SiCl adsorbed on Si-terminated tetragonal MoSi2(112) precovered with 4.8 Si per nm², 1.24 nm² cell
functional: RPBE//rev-vdW-DF2
remark: the same calculation in rev-vdW-DF2 missed its lab check on clean surfaces
ΔEf (vs. SiH₄(g), HCl(g), H₂(g)): -1.02 eV

gaseous WO2Br2, name: dibromodioxotungsten
functional: CCSD(T)//ωB97X-D3(BJ)
remark: not checked against measurements
IE_v: 11.52 eV
first adiabatic ionization energy: 11.37 eV
VEA: 1.63 eV
AEA: 2.26 eV
first VDE of the corresponding monoanion: 2.75 eV

HfO₂ (P4₂/nmc, no. 137), Ca_Hf defect, Δμi = 0 for all elements, relative to the elemental phases
functional: HSE06
remark: a hybrid suits this metal reservoir poorly; not checked against measurements
E_form (EF at midgap): 2.68 eV
most stable charge state with the Fermi level at midgap: -2 e
formation energy at the VBM for charge state 0: 6.23 eV
formation energy at the VBM for charge state -2: 9.00 eV

gas-phase reaction In(iPr)Cl2 → InHCl2 + propene
functional: transition-state theory on ωB97M-V//PBE0-D3(BJ)
remark: not checked against measurements
log10 of the high-pressure-limit rate constant in s⁻¹ at 200 °C: -9.9
log10 of the high-pressure-limit rate constant in s⁻¹ at 300 °C: -5.9
log10 of the high-pressure-limit rate constant in s⁻¹ at 400 °C: -3.0

wurtzite GaN with Ca on 4.17% of the cation sites and Zr on 4.17% of the cation sites, stress-free, one quasi-random Ga44Ca2Zr2N48 cell, single domain
functional: r²SCAN+rVV10
frozen-ion piezoelectric stress coefficient e33: -0.87 C/m2
internal-strain part of the piezoelectric stress constant e33: 1.89 C/m2
frozen-ion elastic constant C33: 428 GPa

pristine tungsten (110) substrate, C atom (in C8H10O2Ru; bonded to 2 H, C and Ru; one of 2 alike) of reacted tricarbonyl(2,3-dimethylbutadiene)ruthenium (split into C8H10O2Ru (on W) and CO (on W)), surface coverage 0.88 nm⁻²
functional: PBEsol ΔSCF on r²SCAN+rVV10 geometries
remark: not checked against measurements; other products may be lower; a charge-transfer final state, so the main line may lie higher
core-level C 1s binding-energy shift (relative to C bonded to 2 H, C and Ru in gaseous Ru(dmbd)(CO)3, after adding the adsorbate-free surface's work function): -1.20 eV

RhSi (P2₁3, no. 198), suspended 0.64 nm diameter [111]-oriented nanowire, 20 atoms/cell, cell formula Rh₁₀Si₁₀, 300 K, I ∥ wire axis
functional: PBEsol + non-self-consistent spin-orbit coupling on rescaled r²SCAN geometries
remark: not checked against measurements
ballistic conductance at -0.2 eV relative to the Fermi level: 2.89 G₀
ballistic conductance at -0.1 eV relative to the Fermi level: 1.42 G₀
ballistic conductance at +0.1 eV relative to the Fermi level: 1.46 G₀
ballistic conductance at +0.2 eV relative to the Fermi level: 0.641 G₀

alpha-quartz O₂Si, interstitial Pd diffusion, path: the lowest for long-range travel along one line, charge +1
functional: PBEsol
remark: not checked against measurements
diffusion energy barrier: 0.34 eV